Calculated properties

Ba2CuZn (R3m), (11-20) surface, 6.7 Å film by r2SCAN+SOC (remark: doubtful) → density of electronic states g(E) within roughly 0.2 eV on either side of the Fermi level 1.045 states/eV per atom
PtNiCu6 (C2/m), (010) surface, 7.3 Å film by GGA-PBEsol (remark: doubtful) → density of electronic states g(E) within roughly 0.2 eV on either side of the Fermi level 0.536 states/eV per atom